First-principles data

At the r2SCAN with HSE06 band edges level, an IrTe2/3C-SiC(001) Schottky junction (remark: this method failed its lab check) shows a Schottky barrier height for electrons of -0.01 eV and a Schottky barrier height for holes of 2.23 eV.
Experiment gives Ti on Ge a Schottky barrier for electrons of 0.56 eV (n-type). According to r2SCAN with HSE06 band edges, a Ti/Ge(001) Schottky junction has a Schottky barrier height for electrons of 0.45 eV and a Schottky barrier height for holes of 0.21 eV.
According to r2SCAN with HSE06 band edges, a K/BAs(001) Schottky junction (remark: this method failed a lab check: a barrier's change between two contacts on one III–V crystal; this method failed a lab check: a barrier's change between two nitrides or other such compounds on Si or Ge) has a Schottky barrier height for electrons of 1.70 eV and a Schottky barrier height for holes of 0.06 eV.
According to r2SCAN with HSE06 band edges, a Ti2AlC/H-terminated diamond(001) Schottky junction (remark: this method failed its lab check) has a Schottky barrier height for electrons of 4.89 eV and a Schottky barrier height for holes of 0.41 eV.